{"formula": "Ba2LaRuO6", "sg": "P-1", "xc": "r2SCAN meta-GGA", "remark": "not the ground state", "lattice constant a [Å]": 6.026, "lattice constant b [Å]": 6.027, "lattice constant c [Å]": 6.061}
{"formula": "IrSbTe", "sg": "P2_13", "case": "(001) surface plane, 12.8 Å thick film", "xc": "HSE06 hybrid DFT", "surface energy [J/m²]": 1.1}
{"formula": "TiMoSe3Te", "sg": "P3m1", "case": "P-on-Se substitution (P_Se) (site 2 of 3), 1/12 substitution", "xc": "rVV10", "substitution energy [eV]": 0.9}
{"formula": "AgCu9", "sg": "Cmmm", "case": "neutral Ag vacancy (V_Ag), 50-atom host supercell, Cu-rich regime", "xc": "HSE06 hybrid DFT", "remark": "doubtful: it includes the strain energy of another functional's geometry", "formation energy [eV]": 1.1}
{"formula": "AuCuTeSe3", "sg": "P2_1/m", "case": "Sb-on-Te substitution (Sb_Te), 1/4 substitution", "xc": "r2SCAN meta-GGA", "substitution energy [eV]": 0.7}
{"formula": "GdMnO3", "sg": "Pnma", "case": "(100) surface, 11.1 Å film", "xc": "HSE06 hybrid DFT", "remark": "not the ground state", "electron affinity [eV]": 3.6}
{"formula": "TiFe2Al", "sg": "Fm-3m", "case": "(110) surface plane, 6.1 Å thick film", "xc": "GGA-PBEsol", "mean distance to the nearest neighbour [Å]": 2.435, "distance between the film's outermost nuclei [Å]": 4.320, "shortest distance between two atoms [Å]": 2.391}
{"formula": "MgInBi", "sg": "Pnma", "case": "neutral In-on-Bi antisite (In_Bi), supercell of 24 atoms", "xc": "r2SCAN+SOC", "density of states within about 0.4 eV of the Fermi level [states/eV per atom]": 0.334}
{"formula": "copper(II) orthovanadate", "case": "slab cut parallel to the (001) plane, thickness ≈ 12 Å, S substituted for the outermost O", "xc": "optPBE-vdW", "density of states within about 0.2 eV of the Fermi level [states/eV per atom]": 0.354, "spin polarisation near the Fermi level [%]": -71.78, "largest spin moment on one atom [μB]": 0.437}
{"formula": "Ca4MgS5", "sg": "Immm", "case": "neutral Ca self-interstitial (Ca_i), 30-atom host supercell, chemical potentials taken from the elemental phases", "xc": "HSE06 hybrid DFT", "remark": "doubtful: it includes the strain energy of another functional's geometry", "formation energy [eV]": 2.8}
{"formula": "Sr3Au4Cu2", "sg": "C2/m", "case": "(110) surface, 8.3 Å film", "xc": "HSE12s", "density of states within about 0.2 eV of the Fermi level [states/eV per atom]": 0.360}
{"formula": "KAg3Te2", "sg": "C2/m", "case": "(110) surface plane, 8.6 Å thick film", "xc": "PBEsol+D3(BJ)", "remark": "doubtful: it includes the strain energy of another functional's geometry", "surface energy [J/m²]": 0.7}